compound & symmetry & system & method & remark & result \\
\hline
low-density SiO₂ glass & - & one Kr atom, site of lowest insertion energy in one supercell, nearest atom of the unperturbed glass 3.49 Å from its center, tightest contact Kr–O 3.51 Å & rev-vdW-DF2 on r2SCAN+rVV10 geometries & not checked against measurements; the glass is a bond-switching model & energy of solution from the gas phase (negative if energetically favourable) -0.26 eV \\
Rh(111) (clean surface) & - & N atom (bonded to 2 H and C, and to Rh of the surface) of intact adsorbed aniline, areal coverage of 1.01 per square nanometer & r2SCAN+rVV10 & - & N–H bond length 1.02 angstrom; N–C bond length 1.44 angstrom; d(N–Rh_surf) 2.17 angstrom; height above the topmost non-hydrogen atom of the adsorbate-free surface 2.2 angstrom \\
isolated system of one neutral beryllium atom and one neutral oxygen atom & - & pair energy minus the sum of the isolated-atom energies, lowest state found & scalar-relativistic LDA & not checked against measurements & energy relative to the separated atoms at R = 0.25 Å 512.0 eV; energy relative to the separated atoms at R = 0.3 Å 338.3 eV; energy relative to the separated atoms at R = 0.35 Å 233.8 eV; energy relative to the separated atoms at R = 0.4 Å 168.4 eV; energy relative to the separated atoms at R = 0.45 Å 126.0 eV; energy relative to the separated atoms at R = 0.5 Å 97.46 eV \\
cubic ZnSe & F4̄3m & Al substituting for Zn at the (111) coherent twin boundary, twinned by rotation, not reflection, net charge +1 & HSE06 on r2SCAN geometries & not checked against measurements & dopant segregation energy at the site closest to the fault plane, taken from the side of the polar fault with the lower dopant energy, negative values meaning segregation is favored 0.008 eV; minimum segregation energy over sites near the planar fault, for the side of the polar fault on which the defect has the lower energy, negative if bound to the fault -0.009 eV \\